Formula	Space group	Functional	Result
Sr3Mn2MoO9	P-3m1	r²SCAN+U	3d-projected electron count per Mn site in the occupied bands 4.9; occupied Mn 3d band centre relative to E_F -4.11 eV; 4d-projected electron count per Mo site in the occupied bands 3.3; occupied Mo 4d band centre relative to E_F -6.40 eV; 2p-projected electron count per O site in the occupied bands 5.1; occupied O 2p band centre relative to E_F -4.05 eV
Rb2Rh2NpS6	C2/m	r2SCAN meta-GGA	4p-projected electron count per Rb site in the occupied bands 6.0; occupied Rb 4p band centre relative to the VBM -11.73 eV; 4d-projected electron count per Rh site in the occupied bands 7.8; occupied Rh 4d band centre relative to the VBM -2.72 eV; 6d-projected electron count per Np site in the occupied bands 2.3; 5f-projected electron count per Np site in the occupied bands 4.0
Sc3Cu4Ge4	Immm	r2SCAN meta-GGA	3d-projected electron count per Sc site in the occupied bands 1.9; occupied Sc 3d band centre relative to E_F -2.23 eV; 3d-projected electron count per Cu site in the occupied bands 9.7; occupied Cu 3d band centre relative to E_F -3.64 eV; 4s-projected electron count per Ge site in the occupied bands 1.4; occupied Ge 4s band centre relative to E_F -9.30 eV
Nb3W3Mo2	Immm, orthorhombic	r2SCAN meta-GGA	4d-projected electron count per Nb site in the occupied bands 4.2; occupied Nb 4d band centre relative to E_F -2.23 eV; 5d-projected electron count per W site in the occupied bands 4.9; occupied W 5d band centre relative to E_F -2.43 eV; 4d-projected electron count per Mo site in the occupied bands 5.2; occupied Mo 4d band centre relative to E_F -2.38 eV
CuAg4Ga4	I4/mmm	r2SCAN meta-GGA	3d-projected electron count per Cu site in the occupied bands 9.8; occupied Cu 3d band centre relative to E_F -2.84 eV; 4d-projected electron count per Ag site in the occupied bands 9.8; occupied Ag 4d band centre relative to E_F -5.42 eV; 4s-projected electron count per Ga site in the occupied bands 1.3; occupied Ga 4s band centre relative to E_F -6.08 eV
C5H5AuClOP	Fdd2, orthorhombic	r²SCAN+rVV10	5d-projected electron count per Au site in the occupied bands 9.6; occupied Au 5d band centre relative to the VBM -2.67 eV; 1s-projected electron count per H site in the occupied bands 0.6; occupied H 1s band centre relative to the VBM -5.98 eV; 2p-projected electron count per C site in the occupied bands 2.9; occupied C 2p band centre relative to the VBM -4.79 eV
BaSrAuIn	Amm2, orthorhombic	r2SCAN meta-GGA	5p-projected electron count per In site in the occupied bands 3.0; occupied In 5p band centre relative to E_F -1.43 eV
La4SbSe2S	Imma, orthorhombic	r²SCAN+rVV10	5d-projected electron count per La site in the occupied bands 2.1; 4f-projected electron count per La site in the occupied bands 0.2; occupied La 4f band centre relative to E_F -2.23 eV; 5s-projected electron count per Sb site in the occupied bands 1.4; occupied Sb 5s band centre relative to E_F -9.38 eV; 5p-projected electron count per Sb site in the occupied bands 3.6
Mg2InSn2	P4/mbm, tetragonal	r2SCAN meta-GGA	5s-projected electron count per In site in the occupied bands 1.6; occupied In 5s band centre relative to E_F -4.36 eV; 5p-projected electron count per In site in the occupied bands 1.7; occupied In 5p band centre relative to E_F -3.48 eV; 5s-projected electron count per Sn site in the occupied bands 1.7; occupied Sn 5s band centre relative to E_F -7.12 eV
Ba2RhSb	Amm2, orthorhombic	r²SCAN+rVV10	5p-projected electron count per Sb site in the occupied bands 4.4; occupied Sb 5p band centre relative to E_F -2.60 eV
AgPS2	R-3, rhombohedral	r2SCAN meta-GGA	4d-projected electron count per Ag site in the occupied bands 9.9; occupied Ag 4d band centre relative to the VBM -3.10 eV; 3p-projected electron count per P site in the occupied bands 2.9; 3p-projected electron count per S site in the occupied bands 4.5; occupied S 3p band centre relative to the VBM -3.44 eV
NiRuGe	Cm, monoclinic	r2SCAN meta-GGA	4p-projected electron count per Ge site in the occupied bands 2.8; occupied Ge 4p band centre relative to E_F -4.57 eV